DFT results

At the HSE06 level, Ga on Si's site next to Ga on Si's site in 4H-SiC (space group P63mc) (4H polytype, charge -1, spin 1/2, on the hexagonal site of Si and the hexagonal site of Si, about Cs symmetry, nucleus: C with 3 Si at 1.85 to 1.87 Å and 1 Ga at 2.03 Å, 3.14 Å from the atom with the most spin, mean of 2 alike) shows an isotropic ¹³C hyperfine coupling a of 19.9 MHz, an axial ¹³C hyperfine coupling b (A∥ = a + 2b) of 12.9 MHz, a net spin on the atom (in its Voronoi cell) of 0.127 electrons, a net s spin on the atom (in its PAW sphere) of 0.005 electrons and a net p spin on the atom (in its PAW sphere) of 0.072 electrons.

According to HSE06, Zr(C) in C (space group Fd-3m, cubic) (charge -1, spin 1/2, about D2d symmetry, nucleus: C with 4 C at 1.54 to 1.55 Å, 4.37 Å from the atom with the most spin, mean of 8 alike) has an isotropic ¹³C hyperfine coupling a of 6.98 MHz, an axial ¹³C hyperfine coupling b (A∥ = a + 2b) of 0.39 MHz, a net spin on the atom (in its Voronoi cell) of 0.003 electrons, a net s spin on the atom (in its PAW sphere) of 0.001 electrons and a net p spin on the atom (in its PAW sphere) of 0.001 electrons.

At the DD-PBE0 on HSE06 geometries level, the (C(O) + W(Hf)) complex in HfO4Zr (space group Pc, monoclinic) (polar orthorhombic phase, Hf and Zr in alternate (001) planes, charge +1, spin 1/2, on the O site with 2 Hf and 1 Zr at a mean 2.11 Å, about C1 symmetry, nucleus: C with 1 W at 1.85 Å, 1 Hf at 2.36 Å and 1 Zr at 2.36 Å, part of the defect and with the most spin) (remark: this charge is never the stable one) shows an isotropic ¹³C hyperfine coupling a of 29.2 MHz, an axial ¹³C hyperfine coupling b (A∥ = a + 2b) of 43.8 MHz and a net spin on the atom (in its Voronoi cell) of 0.522 electrons.